At the r2SCAN level, MnZn<sub>4</sub>Se<sub>4</sub>S (Imm2) shows a bulk modulus B<sub>0</sub> of 65 GPa. At the r2SCAN level, AuPtPdV (P4mm) shows a shear modulus μ of 58.2 GPa, an E-modulus of 157 GPa, a Poisson ratio of 0.35, a crystallographic density D<sub>x</sub> of 14.8 g/cm3, a bulk modulus B of 178 GPa and a universal anisotropy index A^U of 0.59. At the r2SCAN level, Ru<sub>4</sub>Ti<sub>3</sub>Sc (Pmmm) shows a second-order elastic constant C<sub>44</sub> of 145 GPa, a second-order elastic constant C<sub>55</sub> of 82.4 GPa and a second-order elastic constant C<sub>66</sub> of 82.4 GPa. According to r2SCAN, Sn<sub>2</sub>PtMg<sub>6</sub> (Immm) has a second-order elastic constant C<sub>44</sub> of 14.7 GPa, a second-order elastic constant C<sub>55</sub> of 17.7 GPa and a second-order elastic constant C<sub>66</sub> of 21.2 GPa. At the r2SCAN shifted to the HSE06 gap level, Li2CeAs2 (P-3m1) shows a calculated excess of the optical onset over the energy gap of 0.48 eV, a direct absorption onset at α = 10 μm⁻¹ of 1.79 eV, a direct-transition absorption coefficient α(589 nm) of 30 per μm and an ideal solar cell efficiency for a 0.5 μm thick absorber with direct absorption only of 19.2 %. According to r2SCAN+rVV10, Pd<sub>4</sub>Ba<sub>3</sub>Sb<sub>4</sub> (C2/m) has a R(450 nm) of 31 %, a R(550 nm) of 41 %, a R(633 nm) of 42 % and a R(650 nm) of 43 %. According to r2SCAN, NH<sub>4</sub>KI<sub>2</sub> (I4<sub>1</sub>/amd) has an average K Bader charge of 0.84 e, an average N Bader charge of -1.14 e, an average H Bader charge of 0.48 e and an average I Bader charge of -0.81 e. At the r2SCAN level, La<sub>10</sub>Ge<sub>3</sub>Sb<sub>3</sub> (P-62m) shows an on-site magnetic moment m_Ge of -0.07 Bohr magnetons.